bare TiN(100), reaction [C4H9S]* + ZrCl4 → Cl* + [C4H9S]ZrCl3* at a full inhibitor layer of butanethiol (bound by BuSH → C4H9S* + ½ H2; 5.6 per nm²), less one molecule per cell,, 1.78 nm² cell, gas at 10 Pa / transition-state theory on optB88-vdW//r2SCAN+rVV10 (remark: not checked against measurements; from a constrained structure, not a true saddle; in the adsorbed product the ligand only bridges to the surface; other bonds change too; the reference layer relaxed to a lower form; with estimated vibrations) / log10 of the backward rate constant (s⁻¹) at 250 °C -3.8
amorphous Al2O3 with 7.2×10¹⁴ OH/cm², reaction O-[C3H9Si]* + Mo(NtBu)2(NMe2)2 → O-Mo(NtBu)2(NMe2)* + [C3H9Si]NMe2 (Mo(NtBu)2(NMe2)2 = bis(tert-butylimido)bis(dimethylamido)molybdenum) at a full inhibitor layer of (dimethylamino)trimethylsilane (bound by SiMe3(NMe2) + H* → SiC3H9* + C2H7N; 2.7 per nm²), lateral cell area 1.11 nm², under 10 Pa of gas / transition-state theory on optB88-vdW//r2SCAN+rVV10 (remark: not checked against measurements; one patch of a glass that a learned potential made; the slab has a lower form; with estimated vibrations) / log10 of the backward rate constant (s⁻¹) at 250 °C 4.2 / log10 of the reaction probability per impingement at T = 250 °C -20.7
pristine Cu(111), reaction [C5H7O2]* + HfCpCl3 → Cl* + [C5H7O2]Hf(C5H5)Cl2* (HfCpCl3 = trichloro(cyclopentadienyl)hafnium) at a full inhibitor layer of acetylacetone (enol) (bound by Hacac → C5H7O2* + ½ H2; 2.7 per nm²), lateral cell area 1.48 nm², under 10 Pa of gas / transition-state theory on rev-vdW-DF2//r2SCAN+rVV10 (remark: not checked against measurements; a product has no bond to the surface, and might desorb; from a constrained structure, not a true saddle; the top may be a constrained point on the way into the layer; with estimated vibrations) / log10 of the backward rate constant (s⁻¹) at 250 °C -7.9
amorphous TiO2 with 4.1 OH per nm², reaction O-H* + Hf(NMe2)4 → O-Hf(NMe2)3* + HNMe2 (Hf(NMe2)4 = tetrakis(dimethylamido)hafnium), 1.46 nm² cell, gas at 10 Pa / transition-state theory on HSE06-D3(BJ)//r2SCAN+rVV10 (remark: r2SCAN+rVV10 missed its lab check on sticking probabilities; one patch of a glass that a learned potential made) / log10 of the backward rate constant (s⁻¹) at 250 °C 3.1 / log10 of the reaction probability per impingement at T = 250 °C 0.0
amorphous Si3N4 with surface densities of 4.3 NH2 and 4.3 NH per nm², reaction N-H* + TaCl5 → N-TaCl4* + HCl, lateral cell area 1.16 nm², under 10 Pa of gas / transition-state theory on rev-vdW-DF2//r2SCAN+rVV10 (remark: this method missed its lab check on sticking probabilities; its edge-sharing tetrahedra may be unusually reactive; one patch of a glass that a learned potential made; the adsorbed by-product has given its proton to another atom; the slab has a lower form) / log10 of the backward rate constant (s⁻¹) at 250 °C 8.2
bare W(110), reaction Zr(NMe2)4 → C8H23N4Zr* + H* (by C-H scission; Zr(NMe2)4 = tetrakis(dimethylamido)zirconium) at a full inhibitor layer of acetic acid (bound by AcOH → C2H3O2* + ½ H2; 7.4 per nm²), less one molecule per cell,, 1.48 nm² cell, gas at 10 Pa / transition-state theory on rev-vdW-DF2//r2SCAN+rVV10 (remark: not checked against measurements; a product has no bond to the surface, and might desorb; an unconfirmed saddle; with estimated vibrations) / log10 of the backward rate constant (s⁻¹) at 250 °C 3.3
hydroxylated (-111) surface of monoclinic ZrO2, with 4.5 bridging OH groups per nm², reaction Zr(NMe2)4 → Zr(NMe2)3* + NMe2* (Zr(NMe2)4 = tetrakis(dimethylamido)zirconium) at a full inhibitor layer of (dimethylamino)trimethylsilane (bound by SiMe3(NMe2) + H* → SiC3H9* + C2H7N; 3.0 per nm²), lateral cell area 1.33 nm², under 10 Pa of gas / transition-state theory on HSE06-D3(BJ)//r2SCAN+rVV10 (remark: not checked against measurements; a higher saddle may lie on the way; from a constrained structure, not a true saddle; other bonds change too; with estimated vibrations) / log10 of the backward rate constant (s⁻¹) at 250 °C -4.2
pristine Mo(110), reaction MoOCl4 → MoOCl3* + Cl* at a full inhibitor layer of pyridine (bound by pyridine → C5H4N* + ½ H2; 4.6 per nm²), lateral cell area 1.54 nm², under 10 Pa of gas / transition-state theory on optB88-vdW//r2SCAN+rVV10 (remark: not checked against measurements; a higher saddle may lie on the way; each molecule is taken to wait as the bound ion; from a constrained structure, not a true saddle; the top may be a constrained point on the way into the layer; with estimated vibrations) / log10 of the backward rate constant (s⁻¹) at 400 °C -1.1